Computed values

Calculations on TS3 of the acid hydrolysis of the Si-O bond in Si(OH)2F-OSi(OH)3 (a SiO2 cluster model) with H3O⁺ in water (4 further explicit waters, etchant at 1 mol/L, associative path; at this point: H transfer) with B3LYP-D4/C-PCM yield a r(Si–O_leaving) of 1.877 angstrom and an imaginary frequency magnitude of 542 cm⁻¹.
With B3LYP-D4/C-PCM, we obtain for the second intermediate in the aqueous cleavage of the Si-O bond of Si(CF3)(OH)2-OSiH3 (a cluster model of a low-k film or a silane's monolayer) by water (helped by H3PO4) (3 further explicit waters, etchant at 1 mol/L, associative path; at this point: adduct) a r(Si–O_leaving) of 1.777 angstrom.